compound & space group & case & functional & ionisation energy by HSE06 [eV] & electron affinity by HSE06 [eV] \\
\hline
Ca2V3O8 & C2/m & (31-1) surface & HSE06, as a correction to r2SCAN+rVV10 & 6.29 & 3.87 \\